First-principles data

crystal; space group; functional; remark; result
AmCuOTe; P4/nmm; DFT (r2SCAN); -; magnetic moment per atom 1.52 μB/atom
Al2Te2Y7; Imm2; DFT (r2SCAN); metallic, and in good metals electrons carry most of the heat; "ratio of bulk to shear moduli (K/G) 1.86; longitudinal wave velocity 4.52 km s⁻¹; shear sound velocity 2.53 km s⁻¹; average acoustic velocity 2.82 km s⁻¹; Debye temp. 274 K; minimum lattice thermal conductivity κ_min 0.57 W/mK"
FrPuScSe5; Cmcm; r2SCAN+rVV10; -; Pu-site μ_spin magnitude (incl. SOC) 3.97 Bohr magnetons
LaCu3Ge; Cmcm; DFT (r2SCAN); -; "reflectance at a wavelength of 450 nm 43 %; reflectance at a wavelength of 550 nm 50 %; reflectance at a wavelength of 633 nm 62 %; reflectance at a wavelength of 650 nm 64 %"